DFT results

Crystal & Symmetry & Case & Functional & Remark & Result \\
\hline
ScNiSn & - & slab cut parallel to the (100) plane, about 10 Å thick, with In for the outermost Sn & r²SCAN & - & work function φ 4.15 eV \\
Sc$_2$Cu$_2$Sn & Cmmm & (110) facet, 15.8 Å film & GGA-PBEsol & - & calculated energy band gap 0.00 eV \\
TiRu2Ni3Al4 & P4mm & (110) surface, 8.4 Å film & HSE & - & calculated energy band gap 0.00 eV \\
Mg$_3$Ru & I4/mmm & (100) facet, 8.2 Å film & HISS & - & calculated energy band gap 0.00 eV \\
Cr$_3$Ru & P4/mmm & (110) facet, 6.0 Å film & r2SCAN+rVV10 & doubtful: the run may have ended in a false, metastable or unconverged electronic or spin state & electronic density of states near the Fermi level (within about 0.2 eV) 1.047 states/eV per atom; spin polarisation in the vicinity of the Fermi level 64.63 %; largest local spin magnetic moment μ$_{spin}$ 3.696 μ_B \\
PtAg$_2$Cu$_3$ & Pmmm & - & r²SCAN & - & mean atomic volume 14.1 Å^3/atom \\
Ta14AuS2 & R-3 & Te substituting for S, 1 in 4 & r²SCAN & - & substitution energy 3.45 eV \\
In$_2$MnZr$_2$Se$_6$ & C2/m & (010) facet, 11.3 Å film & GGA-PBEsol & - & surface energy σ 0.72 J/m^2 \\
AgCu$_8$ & R$\bar{3}$ & (10$\bar{1}$1) facet, 3.8 Å film & PET-MAD-S 1.6 (machine-learned potential) & - & surface energy σ 1.87 J/m^2 \\
NbRhAs2 & Pnma & Au substituting for Rh, 1 in 8 & WC & doubtful: it includes the strain energy of another functional's geometry & substitution energy 1.21 eV \\
HfAuAg & - & (110) film, about 8 Å thick, with Cu for the outermost Ag & r²SCAN & - & electronic density of states near the Fermi level (within about 0.2 eV) 0.505 states/eV per atom \\
MgHf3N & Cmcm & - & SOGGA11 & - & electronic density of states near the Fermi level (within about 0.4 eV) 0.594 states/eV per atom \\
Sr4Rh2Au2CN & I4/mmm & - & GGA-PBEsol & - & electronic density of states near the Fermi level (within about 0.4 eV) 0.318 states/eV per atom; G$_H$ 36.57 GPa; VRH Young's modulus 94.05 GPa; frequency of the highest optical mode at Γ in the computed cell 875.6 1/cm; mixing enthalpy with respect to P4/mmm Sr$_2$RhAuN and P4/mmm Sr$_2$RhAuC -26.65 meV per atom; Voigt-Reuss-Hill Poisson ratio ν$_{VRH}$ 0.286 \\
lacroixite (AlNaPO4F) & - & O_i⁰, 48-atom cell, from the pure elements & HSE & - & formation energy E$_f$ 2.48 eV \\
Ca$_2$ZrO$_4$ & Pbam & (010) facet, 14.7 Å film & HSE & - & surface energy σ 1.16 J/m^2 \\
AgCuIn$_2$S$_4$ & I$\bar{4}$2m & - & PET-MAD-S 1.6 (machine-learned potential) & - & enthalpy of formation -0.62 eV atom⁻¹ \\
Ca$_2$Al$_2$Se$_5$ & P$\bar{3}$m1 & neutral calcium vacancy defect, 36-atom cell & GAM & - & calculated largest gap near E$_F$ 0.730 eV; calculated HOMO-LUMO energy gap ΔE$_{HL}$ 0.000 eV \\
In$_4$Bi$_3$ & R$\bar{3}$ & neutral carbon at an interstitial site, 28-atom cell, In-rich & r2SCAN+SOC & doubtful: it includes the strain energy of another functional's geometry & formation energy E$_f$ 2.91 eV \\
Zr3Ti3NbN7 & Cm & C substituting for N (site 1 of 7), 1 in 21 & r²SCAN & - & substitution energy 1.49 eV \\
LiZrSe2 & - & (11-20) film, about 11 Å thick & GGA-PBEsol & - & a-axis length 6.370 angstrom; b-axis lattice constant 6.613 angstrom; mean nearest-neighbour distance 2.590 angstrom; out-of-plane distance between the outermost atoms 9.602 angstrom \\
tetragonal BaWO$_4$ & - & tungsten-site copper, 25% Cu & r²SCAN & - & net spin magnetic moment per cell 5 μ_B; largest local spin magnetic moment μ$_{spin}$ 1.108 μ_B \\
Ca5Ag & C2/m & - & vdW-DF3-opt2 & - & electronic density of states near the Fermi level (within about 0.2 eV) 1.123 states/eV per atom \\
SnGeSi$_4$ & I$\bar{4}$m2 & neutral antisite germanium on the tin sublattice, 30-atom cell, from the pure elements & r²SCAN & - & formation energy E$_f$ -0.40 eV \\
ZrPtSi & P31m & silicon-site tin (next to 3 Pt and 6 Zr), 1 in 9 & r²SCAN & - & substitution energy 1.65 eV \\
LaPt$_4$Zn & F$\bar{4}$3m & neutral nitrogen at an interstitial site, 24-atom cell & GAM & - & electronic density of states near the Fermi level (within about 0.4 eV) 0.455 states/eV per atom \\
WMoS3Se & Cm & sheet, 2 layers & LDA & doubtful & ionization potential (IP) 5.92 eV \\
In$_3$Ga$_2$Al$_2$P$_7$ & R3m & neutral phosphorus vacancy defect (site 5 of 7), 42-atom cell & AM05 & doubtful & net spin magnetic moment per cell 0.303 μ_B; largest local spin magnetic moment μ$_{spin}$ 0.038 μ_B \\
CdZn$_7$SeTe$_7$ & Pm & neutral hydrogen at an interstitial site, 32-atom cell, from the pure elements & r2SCAN+SOC & doubtful: it includes the strain energy of another functional's geometry & formation energy E$_f$ 2.26 eV \\
Li$_3$Au$_8$ & C2/m & - & r²SCAN & - & average distance between Au and its 12 nearest neighbours 2.855 angstrom \\
KLaSSe & R3m & - & GGA-PBEsol & - & enthalpy of formation -1.86 eV atom⁻¹ \\
TiSi & Cmmm & - & r²SCAN & - & a-axis length 3.630 angstrom; b-axis lattice constant 4.178 angstrom; unit-cell edge length c 3.805 angstrom \\
NaAg11Sb4O16 & P2 & - & r²SCAN & - & mean atomic volume 13.8 Å^3/atom \\